Computed values

F-43m YNiSb(110) on P-4m2 AlInP2(112) [zincblende (110)]
functional: r2SCAN+rVV10
work of separation: 1.50 J/m2
shortest interatomic distance across the interface: 2.29 Å
dipole-induced potential shift at the interface: -0.957 eV

Im-3m K(111) on Fm-3m Al(111)
functional: r2SCAN+rVV10
work of separation: 0.723 J/m2
shortest interatomic distance across the interface: 3.30 Å
work function difference (K minus Al): -1.88 eV

Cu2MgSiS4 (010) on top of magnesium oxide (100)
functional: r2SCAN+rVV10
work of separation: 0.318 J/m2
shortest interatomic distance across the interface: 2.88 Å
dipole-induced potential shift at the interface: -0.115 eV

Pm-3m YZn(110) on Fm-3m HfO2(110)
functional: r2SCAN+rVV10
remark: this method failed a lab check: work of separation
work of separation: 2.70 J/m2

praseodymium bromide (10-10) on top of CaMg2As2 (10-11)
functional: r2SCAN+rVV10
work of separation: 0.285 J/m2
shortest interatomic distance across the interface: 2.93 Å
dipole-induced potential shift at the interface: 0.177 eV

BaMg2As2 (0001) on top of cadmium telluride (111)B
functional: r2SCAN+rVV10
work of separation: 0.969 J/m2
shortest interatomic distance across the interface: 2.77 Å
dipole-induced potential shift at the interface: -0.722 eV

bilayer VSe2Br2
functional: r2SCAN+rVV10
remark: this method failed a lab check: work of separation
work of separation: 0.232 J/m2

iridium (110) on top of strontium metatantalate (100)
functional: r2SCAN+rVV10
remark: this method failed a lab check: work of separation
work of separation: 1.59 J/m2

Sm2O2Se (01-11) on top of AlInN2 (100) [wurtzite (11-20)]
functional: r2SCAN+rVV10
work of separation: 1.72 J/m2
shortest interatomic distance across the interface: 1.82 Å
dipole-induced potential shift at the interface: -1.32 eV

chromium aluminum carbide (0001) on top of tetragonal molybdenum dioxide (100), coincidence cell 2
functional: r2SCAN+rVV10
work of separation: 3.53 J/m2
shortest interatomic distance across the interface: 1.95 Å
work function difference (Cr2AlC minus MoO2): -1.49 eV

thorium disulfide (001) on top of hafnium disulfide (0001)
functional: r2SCAN+rVV10
work of separation: 0.323 J/m2
shortest interatomic distance across the interface: 3.05 Å
dipole-induced potential shift at the interface: 0.388 eV

nickel (111)/molybdenum mononitride (0001) (δ-MoN type) interface
functional: r2SCAN+rVV10
work of separation: 3.63 J/m2
work of adhesion W_ad (at most 2γ_metal): 3.63 J/m2
angle of contact: 62.1 degrees
interfacial separation: 1.24 Å

tantalum(V) nitride (001) on top of CaSnF6 (01-12)
functional: r2SCAN+rVV10
work of separation: 1.04 J/m2
shortest interatomic distance across the interface: 2.05 Å
dipole-induced potential shift at the interface: -0.447 eV

Fm-3m TbAs(100) on P-62m NaO(10-10)
functional: r2SCAN+rVV10
remark: this method failed a lab check: work of separation
work of separation: 0.993 J/m2

potassium hexachloroplatinate (100) on top of rubidium bromide (100)
functional: r2SCAN+rVV10
work of separation: 0.174 J/m2
shortest interatomic distance across the interface: 3.41 Å
dipole-induced potential shift at the interface: 0.0878 eV

F-43m GaP(110) on I41/a CaMoO4(001), fit 2
functional: r2SCAN+rVV10
work of separation: 0.551 J/m2
shortest interatomic distance across the interface: 2.06 Å
dipole-induced potential shift at the interface: 0.607 eV